First-principles data

hybrid DFT (HSE06) run on Bi₃NbO₇ [C222₁], (001) slab, top layer Bi₂O₃, then O, from the bulk band edges finished: VBM depth below vacuum = 5.18 eV
DFT (r2SCAN) run on SrP2O6 [P21/c], (011) surface, ending in O over PO2, from the bulk band edges finished: VBM depth below vacuum = 8.25 eV